Calculated properties

When an O atom (bonded to 2 Ga and 1 Zn; 2.92 Å from the defect) at an O vacancy holding one H (charge -1; as H on metal; the missing O was bonded to 2 Ga and 1 Zn; nearest metals Ga at 1.2 Å, Ga at 1.7 Å, Zn at 2.7 Å, Ga at 3.5 Å and Zn at 3.6 Å) in amorphous Ga-Zn oxide (Ga:Zn = 1:1) is calculated with HSE06 on r2SCAN geometries (remark: such values missed their lab check; a learned potential made the glass; metals trap two of the electrons), the quadrupole coupling C_Q of ¹⁷O is 4.82 MHz.

We ran LAK on r2SCAN geometries on an O atom (bonded to 2 In and 2 Zn; 3.09 Å from the defect) at an O vacancy (charge +2; the missing O was bonded to 2 In and 2 Zn; nearest metals Zn at 2.4 Å, In at 2.5 Å, Zn at 2.7 Å, In at 2.8 Å and Zn at 2.9 Å) in amorphous In-Zn-O with In:Zn = 1:1 (remark: such values missed their lab check; a learned potential made the glass) and found that its quadrupole coupling C_Q of ¹⁷O is 4.89 MHz.

We ran LAK on r2SCAN geometries on an O atom (bonded to 3 In and 1 Ga; 3.28 Å from the defect) at an O vacancy (charge +2; the missing O was bonded to 2 In and 1 Zn; nearest metals Zn at 2.2 Å, In at 2.3 Å, In at 2.9 Å, Ga at 3.0 Å and In at 3.6 Å) in amorphous InGaZnO_x (In/Ga/Zn molar ratio 10/1/1) (remark: such values missed their lab check; a learned potential made the glass) and found that its quadrupole coupling C_Q of ¹⁷O is 2.34 MHz.

When an O atom (bonded to 1 In and 3 Zn; 3.69 Å from the defect) at an O vacancy (charge 0; the missing O was bonded to 2 In and 2 Zn; nearest metals Zn at 1.8 Å, In at 2.2 Å, In at 2.2 Å, Zn at 2.4 Å and Zn at 3.1 Å) in amorphous In-Zn-O with In:Zn = 1:3 is calculated with LAK on r2SCAN geometries (remark: such values missed their lab check; a learned potential made the glass; it may ionize in a larger cell), the quadrupole coupling C_Q of ¹⁷O is -2.45 MHz.

We ran r2SCAN meta-GGA on an O atom (bonded to 2 In and 2 Ga; 2.66 Å from the defect) at an O vacancy with one H 4.6 Å away (charge +1; as H on metal; the missing O was bonded to 1 In and 3 Zn; the metals nearest to the vacant site are Zn at 1.9 Å, Zn at 2.3 Å, In at 2.6 Å, Zn at 2.9 Å and Ga at 3.2 Å) in amorphous InGaZnO$_{4}$ quenched at 270 K/ps (remark: such values missed their lab check; a learned potential made the glass; includes a lasting rearrangement of the glass) and found that its quadrupole coupling C_Q of ¹⁷O is 3.87 MHz and its field-gradient asymmetry η is 0.47.

We ran LAK on r2SCAN geometries on an O atom (bonded to 3 Ga at 1.82 to 2.00 Å) in glassy Ga$_{2}$O$_{3}$ (defect-free quenched configuration #6) (remark: such values missed their lab check; a learned potential made the glass) and found that its quadrupole coupling C_Q of ¹⁷O is 5.35 MHz.

When an O atom (bonded to 2 Ga and 1 Zn at 1.85 to 1.94 Å) in amorphous Ga-Zn oxide (Ga:Zn = 5:1) (defect-free, quenched sample 5) is calculated with LAK on r2SCAN geometries (remark: such values missed their lab check; a learned potential made the glass), the quadrupole coupling C_Q of ¹⁷O is 6.34 MHz.

When an O atom (bonded to 2 In and 2 Zn at 2.06 to 2.22 Å) in amorphous In-Zn oxide (In:Zn = 1:5) (defect-free, quenched sample 5) is calculated with r2SCAN with semicore states (remark: such values missed their lab check; a learned potential made the glass), the quadrupole coupling C_Q of ¹⁷O is 3.74 MHz.

When an O atom (bonded to 2 Ga and 1 Zn; 3.05 Å from the defect) at interstitial H (charge +1; as a hydroxyl; nearest metals Ga at 2.4 Å, Ga at 2.5 Å, Ga at 2.5 Å, Zn at 2.6 Å and In at 3.1 Å) in amorphous InGaZnO_x (In/Ga/Zn molar ratio 1/3/2) is calculated with HSE06 on r2SCAN geometries (remark: such values missed their lab check; a learned potential made the glass), the quadrupole coupling C_Q of ¹⁷O is 5.99 MHz.

We ran LAK on r2SCAN geometries on an O atom (bonded to 3 Ga at 1.84 to 2.05 Å) in amorphous In-Ga-O with In:Ga = 1:5 (defect-free quenched configuration #3) (remark: such values missed their lab check; a learned potential made the glass) and found that its quadrupole coupling C_Q of ¹⁷O is 4.40 MHz.

We ran r2SCAN with semicore states on an O atom (bonded to 1 In and 2 Ga at 1.86 to 2.13 Å) in amorphous In-Ga-Zn oxide (In:Ga:Zn = 1:4:1) (defect-free, quenched sample 5) (remark: such values missed their lab check; a learned potential made the glass) and found that its quadrupole coupling C_Q of ¹⁷O is 5.29 MHz.

When an O atom (bonded to 2 Ga and 1 Zn at 1.82 to 2.02 Å) in amorphous Ga-Zn oxide (Ga:Zn = 1:2) (defect-free, quenched sample 7) is calculated with LAK on r2SCAN geometries (remark: such values missed their lab check; a learned potential made the glass), the quadrupole coupling C_Q of ¹⁷O is 4.97 MHz.